compound & case & functional & remark & segregation energy from a substitutional site in bulk Ir (negative if bound) (most stable site) [eV] \\
\hline
S at the Σ3 (111)[1-10] symmetric tilt grain boundary in fcc Ir & one solute atom per 0.77 nm² & RPBE & the same calculation in r2SCAN missed its lab check & -0.19 \\
fluorine at the coincidence-lattice interface of iridium (111) with the titanium-terminated (111) face of TiN & solute coverage 1 atom per 1.02 nm², 16:13 coincidence cell, 13.9° rotation, TiN strained 0.8% and 0.8% & r²SCAN & not checked against measurements; an idealized interface, with no sites tried inside the TiN & -3.01 \\